{"compound": "InBN2", "space_group": "P3m1, no. 156", "system": "using the GaBN2 cell parameters", "method": "HSE06", "calculated E_g (direct) [eV]": 2.890}
{"compound": "ZrPd6Bi", "space_group": "P4/mmm, no. 123", "method": "r2SCAN", "calculated band gap E_g [eV]": 0.00}
{"compound": "Ta4CrMo", "space_group": "Amm2", "method": "MACE-MPA-0 (machine-learned potential)", "Hill-averaged shear modulus G_H [GPa]": 84.82, "Hill-averaged Young's modulus [GPa]": 228.3, "Poisson's ratio (Hill)": 0.346, "longitudinal acoustic velocity (polycrystalline average) [km/s]": 4.980, "transverse acoustic velocity v_T in polycrystalline form [km/s]": 2.419, "Debye temperature from elastic wave velocities [K]": 317.0}
{"compound": "Mo4TiSTe9", "space_group": "Cm, no. 8", "method": "HSE06", "calculated band gap E_g [eV]": 0.00}
{"compound": "tin dioxide", "space_group": "Fd-3m, no. 227", "system": "-3.6% strain applied along the [110] axis", "method": "r2SCAN", "strain energy [meV atom⁻¹]": 10.33, "uniaxial tensile stress (negative in compression) [GPa]": -5.993}
{"compound": "magnesium cyanamide", "space_group": "R-3m, no. 166", "system": "-1% strain applied along the [0001] axis", "method": "HSE06", "average volume per atom [Å3/atom]": 10.9}
{"compound": "Li2CaAg2P2", "space_group": "R-3m", "method": "TPSS", "calculated band gap E_g [eV]": 0.00}
{"compound": "Sc2TeS", "space_group": "R3m", "method": "r2SCAN", "remark": "doubtful: the k-mesh, or the interpolation on it, may be too coarse", "electronic density of states near the Fermi level (within about 0.2 eV) [states/eV per atom]": 0.225, "avg. Fermi velocity v_F [10⁵ m/s]": 2.816}